When SrS$_3$ [P-42$_1$m, #113] is calculated with DFT-PBEsol, the elastic Debye temperature is 342.5 K.

We ran DFT-PBEsol on Pb$_2$OFBr [Cmme, #67] and found that its calculated band gap is 2.10 eV.